First-principles data

r2SCAN molecular dynamics predicts that a recoil event initiated on the gallium sublattice of ordered In<sub>0.5</sub>Ga<sub>0.5</sub>As (CuAu-ordered zinc blende, PKA bonded to 4 As, 144-atom supercell, 0 K, recoil along [0.33 -1 -0.5], 25° from the nearest bond direction, impact parameter 1.0 Å to the As atom 2.3 Å ahead, single trajectory at E<sub>PKA</sub> = 11.9 eV) has a kinetic energy of the primary knock-on atom at 57.13 fs of 1.87 eV, a kinetic energy of the primary knock-on atom at 90.4 fs of 0.98 eV, a kinetic energy of the primary knock-on atom at 131.74 fs of 0.12 eV, a kinetic energy of the primary knock-on atom at 199.24 fs of 0.08 eV, a kinetic energy of the primary knock-on atom at 290.06 fs of 0.10 eV and a kinetic energy of the primary knock-on atom at 436.63 fs of 0.07 eV.